compound & space group & system & functional & remark & surface energy γ [J m⁻²] & lab value \\
\hline
ZrSiO$_{4}$ & I4$_{1}$/amd & (1 0 0) facet, 9.9 Å slab & GGA-PBEsol & - & 0.97 & - \\
InGa$_{2}$As$_{2}$Sb & P3m1 & (11$\bar{2}$0) facet, 8.5 Å slab & r²SCAN & - & 0.41 & - \\
Sc$_{2}$InN$_{3}$ & Immm & (0 1 0) facet, 9.2 Å slab & PET-MAD-S 1.6 (machine-learned potential) & - & 1.21 & - \\
ordered Ti$_{0.5}$Zr$_{0.5}$O$_{2}$ & P$\bar{4}$2$_{1}$m & (1 0 0) facet, 9.5 Å slab & rigid-ion Morse (force field) & - & 2.12 & - \\
B2 PtAl & Pm$\bar{3}$m & (1 1 0) facet, 15.3 Å slab & optB88-vdW & doubtful: it includes the strain energy of another functional's geometry & 1.09 & - \\
Ag$_{2}$In & R3m & (11$\bar{2}$0) facet, 9.1 Å slab & GGA-PBE & doubtful: it includes the strain energy of another functional's geometry & 0.50 & - \\
Cu2Sb-type MnAlGe & P4/nmm & (1 0 0) facet, 9.6 Å slab & PET-OMat-S (machine-learned potential) & - & 1.33 & - \\
ordered Hf$_{0.5}$Ti$_{0.5}$O$_{2}$ & Pc & (0 1 0) facet, 5.3 Å slab & optB88-vdW & doubtful: it includes the strain energy of another functional's geometry & 0.83 & - \\
Ir4ZnAlB4 & C2/m & (110) surface, 11.3 Å film & GGA-PBE & doubtful: it includes the strain energy of another functional's geometry & 2.30 & - \\
CaIn & I4/mmm & (1 0 0) facet, 3.6 Å slab & PET-OMat-S (machine-learned potential) & - & 0.81 & - \\
monoclinic InGaO$_{3}$ & C2/m & (1 0 0) facet, 6.4 Å slab & PET-MAD-S 1.6 (machine-learned potential) & - & 0.55 & - \\
ZrGe & Pnma & (1 0 0) facet, 14.0 Å slab & MACE-MPA-0 (machine-learned potential) & - & 1.87 & - \\
TiNiAl4 & Amm2 & (010) surface, 5.9 Å film & PET-OMat-S (machine-learned potential) & - & 1.48 & - \\
Ti$_{4}$AgCu & P4/mmm & (1 1 0) facet, 4.1 Å slab & r2SCAN+rVV10 & doubtful: it includes the strain energy of another functional's geometry & 2.19 & - \\
W & - & (1 1 1) facet, 7.4 Å slab & CHGNet 0.3.0 (machine-learned potential) & - & 2.99 & W (Im-3m): mean surface energy = 2.9 J/m² \\
WMoGeSi3 & Amm2 & (010) surface, 9.1 Å film & r²SCAN & - & 2.19 & - \\